Computed values

With DFT-r2SCAN, we obtain for Nd3CuSnS7 (P63) an effective mass of electrons in the (001) plane of 2.6 mₑ and a c-axis electron effective mass of 0.51 mₑ.
Calculations on Na2Zn2(C2O4)3·2H2O (P2_1/c) with r²SCAN+rVV10 yield an electron mass 19° off the [10−1] direction of 12 mₑ, an electron m* (∥ b) of 17 mₑ and an electron mass 11° off the [101] direction of 34 mₑ.
With DFT-r2SCAN, we obtain for CsNa3P4O12·4H2O (Imm2) an effective mass of electrons along the crystallographic a axis of 0.52 mₑ, an electron m* (∥ b) of 0.55 mₑ and a c-axis electron effective mass of 0.57 mₑ.
With r²SCAN+rVV10, we obtain for ZrTeSe4 (C2/m) an electron m* (∥ b) of 0.15 mₑ, an electron effective mass along a direction 13° from the reciprocal axis c* of 0.18 mₑ and an electron effective mass at 13° from the a axis of 0.77 mₑ.
Calculations on C6H12BNO6 (C222_1) with r²SCAN+rVV10 yield an effective mass of electrons along the crystallographic a axis of 5.1 mₑ, a c-axis electron effective mass of 5.3 mₑ and an electron m* (∥ b) of 32 mₑ.
With r²SCAN+rVV10, we obtain for C26H16F8P2 (P-1) an effective mass of electrons in the [1−10] direction of 3.6 mₑ, an electron mass 13° off the [110] direction of 9.1 mₑ and a me* (⊥ ab) of 15 mₑ.
Calculations on RuSbS (P2_1/c) with DFT-r2SCAN yield an electron effective mass along a direction 25° from the reciprocal axis c* of 1.1 mₑ, an electron effective mass at 25° from the a axis of 2.2 mₑ and an electron m* (∥ b) of 3.4 mₑ.
With r²SCAN+rVV10, we obtain for MnGa2TeSe3 (P1) a me* at 20° from b of 0.97 mₑ, an electron mass 13° off the [10−1] direction of 1.1 mₑ and an electron mass 19° off the [101] direction of 1.4 mₑ.
With r²SCAN+rVV10, we obtain for Cs2SnBrCl3 (I4mm) an effective mass of electrons in the (001) plane of 0.24 mₑ and a c-axis electron effective mass of 4.2 mₑ.
With DFT-r2SCAN, we obtain for Ag3BiF7 (Cm) an electron m* (∥ b) of 9.1 mₑ and an effective mass of electrons along the crystallographic a axis of 17 mₑ.
Calculations on DyAsTe (Pnma) with DFT-r2SCAN yield an electron m* (∥ b) of 0.19 mₑ, a c-axis electron effective mass of 0.19 mₑ and an effective mass of electrons along the crystallographic a axis of 0.23 mₑ.
With DFT-r2SCAN, we obtain for CsBrO4 (I4_1/amd) an effective mass of electrons in the (001) plane of 0.76 mₑ and a c-axis electron effective mass of 0.66 mₑ.
With DFT-r2SCAN, we obtain for Li2SeO4·H2O (P2_1) an electron m* (∥ b) of 0.68 mₑ, an electron effective mass at 21° from the a axis of 0.72 mₑ and an effective mass of electrons in the [101] direction of 0.80 mₑ.
With r²SCAN+rVV10, we obtain for NaCePo2 (R-3m) an effective mass of electrons in the (001) plane of 13 mₑ.
With r²SCAN+U, we obtain for MnV2O4 (P2_1/c) an electron effective mass at 15° from the a axis of 9.0 mₑ, an electron m* (∥ b) of 17 mₑ and an electron effective mass along a direction 15° from the reciprocal axis c* of 24 mₑ.
With r²SCAN+U, we obtain for Fe2Ta2O7 (C2/m) a mn* at 9° to the bc-plane normal of 1.8 mₑ, an electron effective mass at 9° from the c axis of 2.5 mₑ and an electron m* (∥ b) of 3.0 mₑ.
Calculations on Mn(SO4)Cl (C2/c) with r²SCAN+U yield an electron mass 2° off the [101] direction of 2.1 mₑ.
Calculations on KPbAlCl6 (P312) with r²SCAN+rVV10 yield an effective mass of electrons in the (001) plane of 1.1 mₑ and a c-axis electron effective mass of 2.9 mₑ.
With DFT-r2SCAN, we obtain for GdSeF (P4/nmm) an effective mass of electrons in the (001) plane of 0.38 mₑ and a c-axis electron effective mass of 1.2 mₑ.
With r²SCAN+rVV10, we obtain for C7H7NS4W (P-1) an electron mass 7° off the [1−10] direction of 1.2 mₑ and an electron effective mass at 20° from the a axis of 8.8 mₑ.
Calculations on FrYPo2 (P6_3/mmc) with r²SCAN+rVV10 yield an effective mass of electrons in the (001) plane of 0.45 mₑ and a c-axis electron effective mass of 0.57 mₑ.
Calculations on Lu4Hf3O12 (P-1) with DFT-r2SCAN yield an effective electron mass at 24° to the b* axis of 1.0 mₑ, an electron effective mass at 22° from the c axis of 1.1 mₑ and a mn* at 2° to the bc-plane normal of 5.0 mₑ.
With r²SCAN+rVV10, we obtain for Cs2Ce2VSe6 (C2/m) an electron m* (∥ b) of 43 mₑ.
With r²SCAN+rVV10, we obtain for C3H4N4O2 (P2_1/c) an electron m* (∥ b) of 3.3 mₑ and an electron effective mass along a direction 4° from the reciprocal axis c* of 18 mₑ.
With r²SCAN+rVV10, we obtain for Cs3In2Br9 (P63/mmc) an effective mass of electrons in the (001) plane of 0.63 mₑ and a c-axis electron effective mass of 1.2 mₑ.
With r²SCAN+U, we obtain for Rb3CuMn2Cl9 (C2/m) a me* (⊥ ab) of 0.48 mₑ, an electron m* (∥ b) of 0.66 mₑ and an effective mass of electrons along the crystallographic a axis of 4.7 mₑ.
Calculations on NdSm3Cu2O8 (P4mm) with DFT-r2SCAN yield an effective mass of electrons in the (001) plane of 0.55 mₑ.
Calculations on CsNaNp2Cl8 (C2/m) with r²SCAN+rVV10 yield an electron m* (∥ b) of 7.1 mₑ, an electron effective mass at 16° from the c axis of 32 mₑ and a mn* at 16° to the bc-plane normal of 35 mₑ.
With DFT-r2SCAN, we obtain for EuGeN2 (I-42d) an effective mass of electrons in the (001) plane of 0.33 mₑ and a c-axis electron effective mass of 0.31 mₑ.
Calculations on SrHfGeO5 (C2/c) with DFT-r2SCAN yield an electron m* (∥ b) of 0.41 mₑ, a mn* at 18° to the bc-plane normal of 0.44 mₑ and an electron effective mass at 18° from the c axis of 0.55 mₑ.
Calculations on Mn2VF8 (I-42m) with r²SCAN+U yield an effective mass of electrons in the (001) plane of 3.0 mₑ.
Calculations on Ba2Zr7O16 (R-3) with DFT-r2SCAN yield an effective mass of electrons in the (001) plane of 1.8 mₑ.